DD-r2SCAN gives Re_Si in β-Si3N4 (μ_tot(q = +1) = 2 μB, μ_tot(q = 0) = 1 μB) (remark: such values missed their lab check) an emission width at 0 K (electron capture at charge +1) of 0.48 eV and an emission width at 0 K (hole capture at charge 0) of 0.49 eV.
HSE06 predicts that a vacancy of Zr in monoclinic ZrO2 (space group P21/c) (net spin 1 μB at charge -3 and 0 μB at charge -4) (remark: one charge is never the lowest (negative U); such values missed their lab check) has an emission width at 0 K (electron capture at charge -3) of 0.65 eV.
DD-r2SCAN predicts that Ta_i in m-HfO2 (μ_tot(q = +2) = 1 μB, μ_tot(q = +1) = 0 μB) (remark: such values missed their lab check) has an emission width at 0 K (electron capture at charge +2) of 0.44 eV.
HSE06 gives the C_Si–Zn_Si center in diamond cubic Si (μ_tot(q = -1) = 1 μB, μ_tot(q = -2) = 0 μB) (remark: such values missed their lab check) an emission width at 0 K (electron capture at charge -1) of 0.16 eV.
HISS gives Li_Ga in wurtzite GaN (space group P63mc) (μ_tot(q = -1) = 1 μB, μ_tot(q = -2) = 0 μB) (remark: such values missed their lab check) an emission width at 0 K (electron capture at charge -1) of 0.49 eV and an emission width at 0 K (hole capture at charge -2) of 0.45 eV.
r²SCAN gives the B_Si–V_C center in 4H-SiC (space group P63mc) (hk configuration, C(h) and Si(k) sites, total magnetic moment 1 μ_B for q = 0 and 0 μ_B for q = -1) (remark: such values missed their lab check) an emission width at 0 K (hole capture at charge -1) of 0.38 eV.
HISS predicts that vanadium substituting for Ga in ZB GaAs (μ_tot(q = 0) = 2 μB, μ_tot(q = -1) = 3 μB) (remark: such values missed their lab check) has an emission width at 0 K (electron capture at charge 0) of 0.13 eV and an emission width at 0 K (hole capture at charge -1) of 0.13 eV.
HSE06 predicts that W_Hf in monoclinic Hf1 O4 Zr1 (space group Pc) (μ_tot(q = -3) = 1 μB, μ_tot(q = -4) = 0 μB) (remark: the host also self-traps holes; such values missed their lab check) has an emission width at 0 K (hole capture at charge -4) of 0.41 eV.